crystal  case  method  remark  result
a free-standing (001) film of 6 cation layers cut from antipolar orthorhombic (Pbca) Hf0.5Zr0.5O2  indexed on a 10.0 × 5.2 × 5.1 Å cell, Hf and Zr in alternate planes, with 2 HF taken up on each face per 53 Å² cell  r²SCAN on r²SCAN+rVV10 geometries  not checked against measurements; the bare film is only metastable  adsorption energy per HF relative to the bare film (negative if favorable) -2.868 eV
a free-standing (011) film of 8 cation layers cut from polar orthorhombic (Pca21) ZrO2  polar axis c, 1×2 cell, with 3 × (OH⁻ added on the positive face and H⁺ added on the negative face) per 76 Å² cell  one-shot HSE06 on r²SCAN+rVV10 orbitals and geometries  not checked against measurements; includes the effect of the field from its faces' net charge; the bare film is only metastable; it may have no barrier to the lower form; only metastable  reaction energy relative to the bare film per pair of charges added to the surfaces, with uptake of H₂O (negative if favorable) -2.126 eV
freestanding HfO₂ membrane with (112) faces and 8 cation layers, derived from the tetragonal P42/nmc polymorph  indices referred to a 3.6 × 3.6 × 5.2 Å cell, 1 × (2 N substituting for 3 O) per 36 Å² surface cell on each side  HSE06 on r²SCAN+rVV10 geometries  not checked against measurements; the bare film is only metastable; it may have no barrier to the lower form; only metastable  oxygen-to-nitrogen exchange reaction energy of the bare film with NH₃, evolving H₂O, per 3 O replaced by 2 N (negative when favoured) 3.758 eV; ionisation energy minus that of the adsorbate-free film (taken from the bulk valence band edge, mean of both sides) 0.02 eV